Calculated properties

| Crystal | Symmetry | System | Theory | Remark | Si-29 contact hyperfine constant [MHz] | ²⁹Si anisotropic HFCC A_aniso (A∥ = A_iso + 2A_aniso) [MHz] |
|---|---|---|---|---|---|---|
| 4H-SiC | P63mc | O on C's site next to Si on C's site, 4H polytype, charge +1, spin 1/2, on the hexagonal site of C and the quasi-cubic site of C, about Cs symmetry, nucleus: Si with 4 C at 1.85 to 1.88 Å, 2.93 Å from the atom with the most spin, mean of 2 alike | DD-PBE0 on HSE06 geometries | this charge is never the stable one; the isotropic part lacks core polarization | -32.7 | -1.84 |